## BN (boron nitride) in P-6m2, hexagonal, sheet, number of layers: 4
rev-vdW-DF2 results
mean distance to the nearest neighbour: 1.449 Å
height between the outermost atoms: 9.795 Å
mean spacing of the layers: 3.265 Å